First-principles data

| crystal | case | method | remark | segregation energy from the same sort of site in bulk RuAl (negative if bound) (most stable site) [eV] |
|---|---|---|---|---|
| interstitial C at the Σ7 (321)[-111] symmetric tilt grain boundary in CsCl-type RuAl | GB solute coverage = 1.0 atoms nm⁻² | DFT-PBEsol | not checked against measurements | -1.22 |